Simulation summary

With r²SCAN+rVV10, we obtain for Pca2₁ ZrO₂ with 6.25% Gd on cation sites, compensated by vacancies on 1.56% of O sites ((111) thin film under -1% epitaxial strain, equal biaxial, one Zr₃₀Gd₂O₆₃ SQS supercell, single-domain, Cartesian 1 along the longest lattice vector of the polar cell, 3 along +P with fluorite as the zero of polarization) (remark: not checked against measurements; functionals disagree widely) a piezoelectric modulus e33 of -1.35 C m⁻².
With DFT-r2SCAN, we obtain for a Ga atom (neighbours O at 1.84, 1.85, 1.85 and 1.91 Å; nearest metal Ga at 3.06 Å; 4.77 Å from the defect) at an O vacancy (charge +1; the missing O was bonded to 1 In and 1 Ga; nearest metals Ga at 1.9 Å, In at 1.9 Å, In at 3.2 Å, Zn at 3.5 Å and Zn at 3.9 Å) in reduced-density amorphous InGaZnO₄ (ρ = 4.75 g cm⁻³) (remark: a learned potential made the glass; this form is never the stable one in HSE06) an integrated s spin density within the atom's PAW sphere of 0.001 electrons, an on-site p spin magnetisation within the PAW radius of 0.002 electrons and a net spin of d character in the atom's projector augmented-wave sphere of 0.001 electrons.
With DFT-r2SCAN, we obtain for an O atom (bonded to 4 In; 2.88 Å from the defect) at an O vacancy holding one H (charge +1; as H on metal; the missing O was bonded to 3 In and 1 Ga; nearest metals Ga at 1.7 Å, In at 2.3 Å, In at 2.6 Å, In at 2.7 Å and In at 3.3 Å) in non-crystalline In–Ga–Zn oxide with [In]:[Ga]:[Zn] = 3:1:1 (remark: such values missed their lab check; a learned potential made the glass) a ¹⁷O C_Q of 3.47 MHz and a quadrupolar asymmetry of 0.78.
With PBEsol on rescaled r²SCAN geometries, we obtain for a freestanding nanowire (growth direction [100], diameter 0.44 nm) of TaAs (I4₁md) (wire stoichiometry TaAs₂, 3 atoms in the 1D unit cell) (remark: not checked against measurements; the relaxation wasn't fully converged) a formation energy per atom relative to the bulk compound at 0 K (chemical potential of excess atoms taken from gray As) of 1.627 eV per atom and a surface energy per nominal area at 0 K (excess atoms referenced to gray arsenic) of 1.67 J/m^2.
With scalar-relativistic r²SCAN, we obtain for an isolated pair of neutral Mn and Hg atoms (lowest electronic state found, spin-unrestricted) a difference between the numbers of majority- and minority-spin electrons at 1.3 Å of 5, a difference between the numbers of majority- and minority-spin electrons at 1.4 Å of 5, a difference between the numbers of majority- and minority-spin electrons at 1.5 Å of 7, a difference between the numbers of majority- and minority-spin electrons at 2.2 Å of 5, a difference between the numbers of majority- and minority-spin electrons at 2.4 Å of 5 and a difference between the numbers of majority- and minority-spin electrons at 2.6 Å of 5.
With rev-vdW-DF2 with spin-orbit coupling, we obtain for an antiparallel bilayer of HfSe2 in AbC AcB stacking (under a vertical pressure of 2 GPa, sites lettered from the bottom, anions in capitals) (remark: not checked against measurements) a valence-band maximum (VBM) at Γ vs. vacuum above the slab of -5.385 eV, a fraction of the VBM state localized on layer 1 from the bottom of 74 %, a fraction of the VBM state localized on layer 2 from the bottom of 26 %, a CB edge position (M point) vs. top vacuum level of -5.160 eV, a layer-projected weight of the conduction band minimum (CBM) on layer 1 from the bottom of 10 % and a layer-projected weight of the conduction band minimum (CBM) on layer 2 from the bottom of 90 %.
Calculations on a Cl atom (in Cl3H2HfO3Zr; bonded to Zr; accepting an H bond from O; one of 3 alike) of the adsorbed product of the step Hf-O-H* + ZrCl4 → Hf-O-ZrCl3* + HCl (earlier: HfCl4 binds at O-H and loses Cl as HCl, then H2O replaces the grafted group's Cl with OH, releasing HCl (three times)) on α-cristobalite SiO2(101) with 4.9 single silanols per nm² (coverage 0.61 per nm²) with HSE06 ΔSCF on r²SCAN+rVV10 geometries (remark: its lab check passed, but had no case like this; the product may have lower forms) yield a Cl 2p3/2 BE (vs. E_vac of the adsorbate-free surface, one-point calibration to experiment) of 204.61 eV.
Calculations on a slab model of the monoclinic Hf₀.₅Zr₀.₅O₂ (110) surface (P21/c, free-standing, 10 cation layers) (Hf and Zr ordered on alternating planes, unpassivated) with one-shot HSE06 on r²SCAN+rVV10 orbitals and geometries (remark: not checked against measurements) yield a surface energy σ (mean of both faces) of 1.45 J/m^2, a total energy relative to the bulk m-phase (P21/c) of 344.8 meV per cation and a relative energy of the parent bulk polymorph, referenced to bulk monoclinic P21/c of 0.1 meV per cation.
With rev-vdW-DF2, we obtain for the cyclo[CCHCHCHCH] surface species on ruthenium (101̄1) a shortest C-Ru distance (adsorbate C, surface Ru) of 2.07 Å, a longest C-C bond length in the adsorbate of 1.49 Å and a maximum C-H bond length within the adsorbate of 1.12 Å.
Calculations on a free-standing (001) slab of polar orthorhombic (Pca21) ZrO₂ with 6 cation layers (polar axis: c, positive face: 2 F⁻ added per cell, negative face: 2 × (O → F) per cell, cell area: 27 Å², face labels: by as-cut polarization) with r²SCAN+rVV10 (remark: not checked against measurements) yield a relative energy of the parent bulk polymorph, referenced to bulk monoclinic P21/c of 34.8 meV per cation.
With ωB97X-D3(BJ), we obtain for gaseous MoCl3I⁻ (quartet, anion of: trichloroiodomolybdenum) a largest Cl–Mo–I bond angle of 142 °.
Calculations on the loss of SiCl from adsorbed cyclo[CH(SiCl)CHCHCHCH] to give Cp(ads) and SiCl(ads) on hexagonal MoSi₂(101̄1) terminated by silicon with harmonic transition-state theory on r²SCAN+rVV10//rev-vdW-DF2 (remark: the same calculation in rev-vdW-DF2 missed its lab check on barriers) yield a lg(k_fwd/s⁻¹) at 200 °C of 3.3, a lg(k_fwd/s⁻¹) at 300 °C of 5.1, a lg(k_fwd/s⁻¹) at 400 °C of 6.4 and a log₁₀(k_−1/s⁻¹), reverse step, per site with θ = 1 for each reacting adsorbate, T = 300 °C of 6.8.
Calculations on the reaction Si(O)H(OH)(g) + e⁻ → Si(O)H⁺(g, rearranged) + OH(g) + 2e⁻ with ωB97M-V//ωB97X-D3(BJ) (remark: not checked against measurements) yield a thermodynamic energy threshold E_thr at 0 K of 11.42 eV.
Calculations on the reaction Hf(MeCp)2Me(OMe) → Hf(MeCp)2Me* + OMe* (Hf(MeCp)2Me(OMe) = methoxo(methyl)bis(methylcyclopentadienyl)hafnium) on bare Mo(110) (1.12 nm² cell) with rev-vdW-DF2//r²SCAN+rVV10 (remark: r2SCAN+rVV10 missed its lab check on barriers; a higher saddle may lie on the way; crowded by its periodic images) yield a ΔETS (vs. separated reactants) of -1.76 eV.
With DFT-r2SCAN, we obtain for an In atom (neighbours O at 2.07, 2.11, 2.13, 2.17, 2.19 and 2.47 Å; nearest metal In at 3.23 Å; 5.08 Å from the defect) at an O vacancy holding one H (charge 0; as H on metal; the missing O was bonded to 3 In and 1 Zn; nearest metals In at 1.9 Å, Ga at 1.9 Å, In at 2.5 Å, In at 3.0 Å and Zn at 3.0 Å) in non-crystalline In–Ga–Zn oxide with [In]:[Ga]:[Zn] = 4:1:1 (remark: a learned potential made the glass; the structure isn't a minimum in HSE06; it may ionize in a larger cell; this form is never the stable one in HSE06) an integrated s spin density within the atom's PAW sphere of 0.001 electrons, an on-site p spin magnetisation within the PAW radius of 0.000 electrons and a net spin of d character in the atom's projector augmented-wave sphere of 0.000 electrons.
With DFT-r2SCAN, we obtain for a freestanding 1.14-nm-thick (110)-oriented thin film of WSi₂ (I4/mmm) (5 ML, T = 300 K, I ∥ [11̄1̄]) (remark: not checked against measurements) a ballistic electrical conductance per unit width with a rigid -0.2 eV shift of the Fermi level of 7.99 G₀/nm, a ballistic electrical conductance per unit width with a rigid -0.1 eV shift of the Fermi level of 7.23 G₀/nm, a ballistic electrical conductance per unit width with a rigid +0.1 eV shift of the Fermi level of 5.28 G₀/nm and a ballistic electrical conductance per unit width with a rigid +0.2 eV shift of the Fermi level of 5.11 G₀/nm.
With rev-vdW-DF2, we obtain for chlorine adatom on the aluminum-terminated Al₃Ti(110) surface a shortest Cl-Al distance (adsorbate Cl, surface Al) of 2.39 Å.
Calculations on Pca2₁ HfO₂ with 6.25% Sc on cation sites, compensated by vacancies on 1.56% of O sites ((001) film, +1% biaxial strain, one Hf₃₀Sc₂O₆₃ SQS) with HSE06 on r²SCAN+rVV10 geometries (remark: not checked against measurements) yield a calculated bandgap (counting any defect levels) of 5.06 eV.
With ωB97M-V/SMD//B3LYP-D4 with 12 explicit outer waters plus a DLPNO-CCSD(T) correction found without them, we obtain for the aqueous equilibrium [Cu(H2O)4]⁺ + C2H3N4⁻ ⇌ [Cu(C2H4N4)(OH)] + 3 H2O (ligand, in any protonation state: 3-amino-1,2,4-triazole) (remark: the same calculation in ωB97M-V/SMD missed its lab check; the method's mean absolute error on like measurements is 2.3 log units) a binding constant expressed as log10 K at 25 °C of 13.3.
With rev-vdW-DF2, we obtain for the reaction Al(EtCp)Cl2* → AlCl2* + (EtCp)* on Al-terminated RuAl(100) (remark: this method puts whole depositions too far uphill) a surface reaction energy ΔE, each adsorbate in its own cell of 0.42 eV.
Calculations on a freestanding 1.82-nm-thick (110)-oriented thin film of NiAl (Pm3̄m) (slab of 9 atomic layers, ordered F adlayer (8.6 atoms/nm²) on the top surface, 300 K, transport along [11̄0]) with RPBE on rescaled r²SCAN geometries (remark: not checked against measurements) yield a width-normalized ballistic conductance of 20.1 G₀/nm, a Sharvin conductance per unit cross section GSh/A of 0.840 ×10¹⁵ S/m², a ballistic conductance per area normalized to the bulk value of 0.843, a conductivity relative to bulk at the same constant relaxation time of 0.708 and a fraction of the adsorbate-free film's ballistic conductance along the same lattice direction of 0.943.
Calculations on w-ZnO with 8.33% La and 4.17% compensating vacancies on the cation sublattice (fully relaxed, single Zn₄₂La₄O₄₈ SQS) with DFT-HSE06 (remark: not checked against measurements) yield a unit-cell parameter a of 3.271 Å and a unit-cell edge c of 5.318 Å.
With r²SCAN+rVV10//rev-vdW-DF2, we obtain for the reaction Cu(CH3N(CH3)CH2C(CH3)O)(dmap)* → Cu(dmap)* + CH3N(CH3)CH2C(CH3)O* on Al-terminated θ-CuAl2(001) (dmap: 1-dimethylamino-2-propoxide) (remark: this method puts whole depositions too far uphill; a bond is so stretched that an adsorbate may be little more than its pieces) a surface reaction energy ΔE, each adsorbate in its own cell of -1.16 eV.
With r²SCAN (VASP), we obtain for Zn on Ga's site at the antiphase boundary on (110) in GaAs (F-43m) (after sliding sideways from the ideal structure, charge -1, relative to its site in the bulk) (remark: not checked against measurements) a segregation energy at a site with 1 gallium and 3 arsenic neighbours, 0.9 Å from the fault centre of 0.242 eV, a site energy at 3.0 Å from the fault center with 4 As neighbors of -0.053 eV, a site energy at 5.0 Å from the fault center with 4 As neighbors of 0.011 eV and a site energy at 7.0 Å from the fault center with 4 As neighbors of -0.021 eV.
With rev-vdW-DF2, we obtain for the reaction CCHCHC* → CHCHC* + C* on Rh(111) (remark: this method missed its lab check) a reaction barrier measured from the adsorbed reactant of 1.53 eV.
Calculations on a substitutional Ga dopant (Ga(Si)) in diamond cubic Si (Fd3̄m) (most stable configuration of each charge state) with DFT-r2SCAN yield a defect relaxation volume in charge state -1 at EF = E_VBM of 2.6 Å³, a relaxation volume for q = -1, EF at the CBM of 5.5 Å³, a strain derivative of the defect formation energy, dE_f/dε, for biaxial tension in the (001) plane, q = -1, EF at the VBM of -20 meV/% and a ∂E_form/∂ε for [110] uniaxial loading with free lateral relaxation, tensile strain positive, charge -1, Fermi energy at the VBM of -10 meV/%.
Calculations on the decomposition SiF₂I* → SiFI* + F* over Ni-terminated δ-Ni₂Si(100), indexed with b < a < c with RPBE//rev-vdW-DF2 (remark: a bond is so stretched that an adsorbate may be little more than its pieces) yield a reaction barrier measured from the adsorbed reactant of 1.25 eV.
Calculations on La replacing Mo (La(Mo)) in 2H-MoS₂ (P6₃/mmc) (Δμi = 0 for all elements, relative to the elemental phases) with DFT-HSE06 (remark: not converged with the cell's size; a hybrid suits this metal reservoir poorly; not checked against measurements) yield a defect formation energy with EF halfway between the VBM and CBM of 2.09 eV, a stable charge state q at midgap EF of -2 e, an energy of formation for net charge 0 with the electron chemical potential at the VBM of 2.54 eV, an energy of formation for net charge -1 with the electron chemical potential at the VBM of 2.85 eV and an energy of formation for net charge -2 with the electron chemical potential at the VBM of 3.54 eV.
Calculations on H⁺ fragment ion production via e⁻ + SnH(NH₂) → Sn(NH₂) + H⁺ + 2e⁻ in the gas phase with CCSD(T)//ωB97X-D3(BJ) (remark: not checked against measurements) yield a thermodynamic energy threshold E_thr at 0 K of 16.30 eV.
Calculations on a free-standing HfO₂ slab (parent phase: tetragonal P42/nmc, orientation: (101), cation layers: 6) (indexing cell 3.6 × 3.6 × 5.2 Å, adsorbates: none, defects per 45 Å² cell: 2 Dy_Hf and 1 V_O, dopant location: middle layers) with r²SCAN+rVV10 (remark: not checked against measurements; the doped film is only metastable) yield a solution energy (taking up bixbyite Dy2O3 and giving off monoclinic HfO2) of -0.197 eV per Dy and a magnitude of the doping-induced change in the vacuum-level step of 0.41 eV.
With r²SCAN+rVV10 with HSE06 band edges, we obtain for Zr replacing B (Zr(B)) in hexagonal BN (remark: less sure for a partly filled d or f shell; the host's gap may be too narrow; this method missed its lab check) a (+1/0) level relative to the valence band maximum of 3.67 eV, a (+1/0) level's depth below the conduction band minimum of 1.85 eV, a (0/−1) level relative to the valence band maximum of 4.49 eV and a (0/−1) level's depth below the conduction band minimum of 1.02 eV.
Calculations on an O atom (bonded to 3 In; 3.82 Å from the defect) at an O vacancy holding two H (charge +2; as one H on metal and a hydroxyl; the missing O was bonded to 2 In and 2 Ga; nearest metals Ga at 2.0 Å, In at 2.2 Å, Ga at 2.2 Å, In at 2.7 Å and Ga at 3.4 Å) in amorphous In-Ga mixed oxide with a molar In-to-Ga ratio of 3:1 with DFT-r2SCAN (remark: such values missed their lab check; a learned potential made the glass) yield a ¹⁷O C_Q of 5.83 MHz and a quadrupolar asymmetry of 0.36.